Simulation summary

a-InGaZnO₄ obtained at a quenching rate of 3 K ps⁻¹, O atom (bonded to 1 In and 3 Ga; 3.70 Å from the defect) at interstitial H (charge -1; as H on metal; nearest metals Ga at 1.7 Å, Zn at 1.8 Å, Ga at 2.5 Å, In at 2.9 Å and In at 3.2 Å)
functional: HSE06 on r2SCAN geometries
remark: such values missed their lab check; a learned potential made the glass; usually not the lowest form at this charge
¹⁷O C_Q: 2.56 MHz